Simulation summary

| Crystal | Case | Method | Remark | Result |
|---|---|---|---|---|
| gaseous NiH(tmeda)Cl | tmeda: tetramethylethylenediamine | ωB97X-D3(BJ) | a ground state's spin is unsure | dipole moment 7.26 D |
| clean copper (111) surface | ordered monolayer of the carboxylic acid C13H26O2 (R-COOH → RCOO* + ½ H2, R = dodecyl), grafting density 3.64 molecules/nm², 1 per simulation cell | r2SCAN+rVV10 on rev-vdW-DF2 geometries | this kind of calculation missed its lab check; such changes were mostly too negative | change in work function on coating -0.99 eV |
| the gas-phase reaction InMe2Cl + NH3 → InMeCl(NH2) + CH4 | - | r2SCAN-D4//PBE0-D3(BJ) | not checked against measurements | reaction enthalpy at 298 K -33.0 kJ/mol |
| yttrium-doped tetragonal HfO2 (P42/nmc) with a dopant cation fraction of 6.25%, compensating oxygen vacancies at a site fraction of 1.56% and the dopants filling neighboring cation planes one by one along the polar phase's c direction | fully relaxed Hf30Y2O63 supercell | PBEsol | not checked against measurements; the cell is held, and may deform if free | mean optical permittivity 5.11 |
| B-Nb2O5 | point defect Ti(Nb) | r2SCAN with HSE06 band edges | a further charge may be stable; this method missed its lab check | highest stable charge 3 e; lowest stable charge -1 e |
| a-In2O3 | In atom (bonded to 5 O; to 6 O without the defect; 2.47 Å from the defect) at an O vacancy (charge +2; the missing O was bonded to 4 In; nearest metals In at 2.3 Å, In at 2.5 Å, In at 2.5 Å, In at 2.6 Å and In at 3.1 Å) | LAK on r2SCAN geometries | such values missed their lab check, which had only other elements; a learned potential made the glass | quadrupole coupling C_Q of ¹¹⁵In 227 MHz |
| one K atom on a free-standing octahedral (1T) PtS2 monolayer missing one S atom from the upper face and a nearest S atom from the lower face | - | r2SCAN+rVV10 | this method missed its lab check; the empty opening is metastable | binding energy (at its deepest site, against the free atom, positive if bound) 3.40 eV; energy relative to the free atom (at the transition state for passing through) 0.34 eV; energy relative to bulk K (at its deepest site) -2.47 eV; energy relative to bulk K (at the transition state for passing through) 1.26 eV; energy relative to an adatom on the pristine sheet (at its deepest site) -1.15 eV; energy relative to an adatom on the pristine sheet (at the transition state for passing through) 2.59 eV |
| aqueous cleavage of the Y-O bond of Y(OH)2(H2O)-OSi(OH)3 (a cluster model of a silicate of Y) by acid hydrolysis with H3O⁺ | 3 more waters included explicitly, 1 mol dm⁻³ etchant, proceeds by hydrolysis | ωB97M-V/SMD//B3LYP-D4 | this method missed its lab check; the change with temperature is unreliable; the metal has fewer neighbors than in many solids, so may react far more easily than its film; the metal may hold too few waters; ωB97M-V's barriers on metals are below measured ones; forms with a further bridge, which can be much lower, were left out | Gibbs energy barrier at 80 °C (largest rise from the reactants or any minimum reached first) 40.2 kJ/mol; log10 of the Eyring rate per bond in s⁻¹ (80 °C, 1 mol/L of etchant) 6.9; Gibbs energy barrier at 160 °C (largest rise from the reactants or any minimum reached first) 42.2 kJ/mol; log10 of the Eyring rate per bond in s⁻¹ (160 °C, 1 mol/L of etchant) 7.9 |
| amorphous InGaZnO4 cooled from the melt at 270 K/ps | Zn atom (bonded to 4 O at 1.92 to 2.19 Å), quenched structure 3, no defects | r2SCAN | such values missed their lab check; a learned potential made the glass | quadrupole coupling C_Q of ⁶⁷Zn 28.6 MHz; field-gradient asymmetry η 0.33 |
| gaseous SiHClBr2 | name: dibromochlorosilane | CCSD(T)//ωB97X-D3(BJ) | - | vertical ionization energy 11.01 eV; adiabatic ionization energy 10.49 eV |
| substitutional S at a lattice site 4.0 Å below the stepped Mo(321) surface | - | BEEF-vdW on rescaled rev-vdW-DF2 geometries | the same calculation in rev-vdW-DF2 missed its lab check on pure metals | substitution energy (S taken from gaseous H2S minus H2, Mo returned to solid Mo) 1.49 eV |
| hydrogen interstitial (H_i) in amorphous Ga-Zn oxide with Ga:Zn = 1:5 | simulation cell of 150 atoms, sample ID 7 | DD-PBE0 + transition-state theory with r2SCAN prefactors | a learned potential made the glass; the activation energy is too high, to judge by measurements | log10 of the defect's diffusivity in cm²/s (charge +1, at 100 °C) -19.5; log10 of the defect's diffusivity in cm²/s (charge +1, at 200 °C) -15.7; log10 of the defect's diffusivity in cm²/s (charge +1, at 300 °C) -13.1; log10 of the defect's diffusivity in cm²/s (charge +1, at 400 °C) -11.3 |
| the gas-phase dissociative ionization e⁻ + NEt3 → CH3CH2N(CH2CH2)CH2CH3⁺ (rearranged) + H + 2 e⁻ | parent molecule: triethylamine | ωB97M-V//ωB97X-D3(BJ) | - | thermochemical threshold energy at 0 K 8.66 eV |
| gas-phase dissociative electron attachment e⁻ + AlH(OMe) → AlH + OCH3⁻ | - | B2GP-PLYP-D3(BJ)//ωB97X-D3(BJ) | not checked against measurements | thermochemical threshold energy at 0 K 2.00 eV |
| gas-phase reaction TeFCl → TeCl + F | - | ωB97M(2)//PBE0-D3(BJ) | spin-orbit coupling is treated only roughly | bond dissociation enthalpy at 298 K 343.4 kJ/mol |
| free-standing Hf0.5Zr0.5O2 slab (parent phase: polar orthorhombic Pca21, orientation: (111), cation layers: 6) | c as the polar axis, Hf layers alternating with Zr layers, 45 Å² surface cell with 1 H⁺ bound to the negative side and 1 OH⁻ to the positive side | r2SCAN+rVV10 | not checked against measurements; sensitive to the arrangement of H; the k-mesh can miss a band edge | ionisation energy (polarization's positive face) 6.58 eV; ionisation energy (polarization's negative face) 5.94 eV; electron affinity (polarization's positive face) 2.53 eV; electron affinity (polarization's negative face) 1.89 eV; theoretical band gap (counting any surface states) 4.1 eV |